Computed values

crystal  case  method  remark  result
clean Ru(0001)  reaction MoO2Cl2 → MoO2Cl2* (between the inhibitors) at a full inhibitor layer of trimethoxy(propyl)silane (bound by Si(nPr)(OMe)3 → SiC6H15O3* + ½ H2; 1.9 per nm²), 1.57 nm² cell, gas at 10 Pa  transition-state theory on r2SCAN+rVV10  not checked against measurements; from a constrained structure, not a true saddle; the adsorbed precursor is ionized, so this holds only at about one per cell; the inhibitors move aside, over an unknown barrier; the top may be a constrained point on the way into the layer; with estimated vibrations  log10 of the prefactor of the reaction from the adsorbed state in s⁻¹ (400 °C) 12.2; log10 of the rate constant of the reaction from the adsorbed state in s⁻¹ (400 °C) 8.7
α-cristobalite SiO₂(101) slab terminated by single silanols at a coverage of 4.9 nm⁻²  reaction BuSH → SBu* + H* (by S-H scission, opening one of the surface's Si-O bonds; BuSH = butanethiol), 1.63 nm² cell, gas at 10 Pa  transition-state theory on r2SCAN+rVV10  this method missed its lab check on sticking probabilities; with estimated vibrations  log10 of the prefactor of the reaction from the adsorbed state in s⁻¹ (250 °C) 11.7; log10 of the rate constant of the reaction from the adsorbed state in s⁻¹ (250 °C) -5.6
β-Si₃N₄(0001) with 6.0 OH/nm² and 6.0 NH/nm²  reaction MoO2Br2 → MoO2Br2(HO)* (in which the surface's Si-O bond parts, with what it took from the surface in brackets), 1.50 nm² cell, gas at 10 Pa  transition-state theory on r2SCAN+rVV10  this method missed its lab check on sticking probabilities; the slab has a lower form; with estimated vibrations  log10 of the prefactor of the reaction from the adsorbed state in s⁻¹ (250 °C) 13.6; log10 of the rate constant of the reaction from the adsorbed state in s⁻¹ (250 °C) -1.2
clean W(110)  reaction Hf(NMe2)4 → Hf(NMe2)3* + NMe2* (Hf(NMe2)4 = tetrakis(dimethylamido)hafnium) at a full inhibitor layer of butylamine (bound by BuNH2 → C4H10N* + ½ H2; 6.1 per nm²), less one molecule per cell,, 1.48 nm² cell, gas at 10 Pa  transition-state theory on r2SCAN+rVV10  not checked against measurements; from a constrained structure, not a true saddle; with estimated vibrations  log10 of the prefactor of the reaction from the adsorbed state in s⁻¹ (250 °C) 8.2; log10 of the rate constant of the reaction from the adsorbed state in s⁻¹ (250 °C) -52.2